Simulation summary

Formula, Case, Theory, Remark, A_iso(¹¹⁵In) [MHz], ¹¹⁵In dipolar hyperfine coupling T (A∥ = A_iso + 2T) [MHz]
c-In₂O₃, "(Ti_In–C_O) defect complex, charge +2, spin 1/2, on the In site with 6 O at a mean 2.19 Å, about C1 symmetry, nucleus: In with 5 O at 2.13 to 2.22 Å and 1 C at 2.46 Å, 2.46 Å from the atom with the most spin", DD-PBE0 on HSE06 geometries, the isotropic part lacks core polarization, 316, 28.0